Simulation summary

* clean Ir(111) surface, band of the antisymmetric deformation of CH3 bonded to N (the lower in wavenumber of 2 such; 2 modes per cell) at the reacting site before the step SiMe3* → SiMe2* + Me* (earlier: SiMe3(NMe2) dissociates at its bond to NMe2), cell area 1.0 nm²: r²SCAN+rVV10 (remark: such values missed their lab check in r2SCAN+rVV10) ν̃_harm of the band's lowest-wavenumber component 1382 cm⁻¹, harmonic wavenumber of the highest mode in the band 1406 cm⁻¹